Computed values

YbAu3Al7 [R-3c] by r2SCAN → closest Au–Al contact distance 2.58 Å, closest Yb–Au contact distance 3.23 Å
ScIr4ZnGa2 [P4/mmm] by r2SCAN → closest Ir–Ga contact distance 2.61 Å, closest Ir–Zn contact distance 2.61 Å, closest Sc–Ir contact distance 2.68 Å
Y2RhCuAl4 [Amm2] by r2SCAN → closest Cu–Al contact distance 2.50 Å, closest Rh–Al contact distance 2.54 Å, closest Y–Rh contact distance 2.86 Å, closest Y–Cu contact distance 2.89 Å
monoclinic C12H15ClO3 [P21] by r2SCAN+rVV10 → closest H–O contact distance 1.02 Å, closest C–H contact distance 1.08 Å, closest C–O contact distance 1.21 Å, NN C–C separation 1.49 Å, closest C–Cl contact distance 1.78 Å
CaYNiS3 [Cmcm] by r2SCAN → closest Ni–S contact distance 2.29 Å, closest Y–S contact distance 2.72 Å, closest Ca–S contact distance 2.85 Å
monoclinic TaTiTe4 [P2/m] by r2SCAN+rVV10 → closest Ti–Te contact distance 2.77 Å, closest Ta–Te contact distance 2.79 Å
U4Re7Si6 [Im-3m] by r2SCAN → closest Re–Si contact distance 2.56 Å, closest U–Re contact distance 2.91 Å
hexagonal GaZnLa [P63/mmc] by r2SCAN → closest Zn–Ga contact distance 2.59 Å, closest La–Zn contact distance 3.28 Å
tetragonal PtRh2Fe3 [P4/mmm] by r2SCAN → closest Fe–Rh contact distance 2.57 Å, closest Fe–Pt contact distance 2.67 Å
orthorhombic Na2CsBSeS2 [Pmmn] by r2SCAN+rVV10 → closest B–S contact distance 1.83 Å, closest B–Se contact distance 1.96 Å, closest Na–S contact distance 2.80 Å, closest Cs–Se contact distance 3.58 Å
monoclinic CoAs2 [P21/c] by r2SCAN → closest Co–As contact distance 2.30 Å
tetragonal Ga2CuPtLa [P4/nmm] by r2SCAN → closest Cu–Ga contact distance 2.48 Å, closest Pt–Ga contact distance 2.50 Å, closest La–Cu contact distance 3.30 Å
orthorhombic CuTl2GeBr5 [Cmc21] by r2SCAN+rVV10 → closest Cu–Br contact distance 2.44 Å, closest Ge–Br contact distance 2.58 Å, closest Tl–Br contact distance 3.16 Å
Mg2AgZn [Pmmm] by r2SCAN → closest Mg–Zn contact distance 2.83 Å, closest Mg–Ag contact distance 2.85 Å
monoclinic UBeCsS4 [P21/m] by r2SCAN+rVV10 → closest Be–S contact distance 2.08 Å, closest U–S contact distance 2.57 Å, closest Cs–S contact distance 3.37 Å
monoclinic Mn3Cu2O8 [C2/m] by r2SCAN+U → closest Mn–O contact distance 1.84 Å, closest Cu–O contact distance 1.98 Å